DFT results

formula & symmetry & theory & net magnetic moment μ [μB per atom] \\
\hline
TiFeO$_{3}$ & Cmcm & r2SCAN+U & 0.0 \\